## Y₂MoO₃(SeO₃)₃ [P1̄], zirconium-on-yttrium substitution, most favourable growth environment for this defect, position 2i, (x, y, z) = (0.2, 0.18, 0.17)
r²SCAN with HSE06 band edges results
remark: further charges may be stable
formation energy ΔEf with the Fermi level at the center of the bandgap: 0.40 eV

## MgGa₂Se₂S₂ [R3̄m], europium-on-magnesium substitution
r²SCAN+rVV10 with HSE06 band edges results
(+/0) defect level above the top of the valence band: 1.64 eV
(+/0) defect level below the bottom of the conduction band: 0.74 eV